Computed values

Compound; Symmetry; Theory; Remark; Enthalpy of mixing ΔH_mix from the P-1 end members Ca4RuN4 and Sr4RuN4 [meV per atom]
Ru2Ca3Sr5N8; No. 1; SevenNet-0 (machine-learned potential); doubtful: the cell and its end members may not have kept one structure; -4.757